DFT results

| formula | space group | case | method | remark | result |
|---|---|---|---|---|---|
| aluminium nitride (AlN) | P6₃mc | wurtzite structure, in biaxial tension in (0001), equal strains in the plane, free along its normal | HSE06 on r²SCAN geometries | not checked against measurements | ideal strength under biaxial loading estimated at the strain where the r2SCAN stress–strain curve peaks 24.9 GPa |
| nickel monoaluminide (NiAl) | Pm3̄m | in biaxial tension in (111), equal strains in the plane, free along its normal | r2SCAN | not checked against measurements; in r2SCAN an instability sets in before the peak | theoretical strength σth under biaxial loading (first maximum of true stress vs. strain) 31.1 GPa; in-plane equibiaxial strain ΔL/L0 at the stress peak 18 %; ideal strength normalized by the biaxial modulus 0.078 |
| elemental silicon (Si) | Fd3̄m | in biaxial tension in (111), equal strains in the plane, free along its normal | HSE06 on r²SCAN geometries | not checked against measurements | ideal strength under biaxial loading estimated at the strain where the r2SCAN stress–strain curve peaks 19.6 GPa |
| aluminium (Al) | Fm3̄m | in biaxial tension in (100), equal strains in the plane, free along its normal | RPBE | not checked against measurements | theoretical strength σth under biaxial loading (first maximum of true stress vs. strain) 5.94 GPa; in-plane equibiaxial strain ΔL/L0 at the stress peak 8.7 % |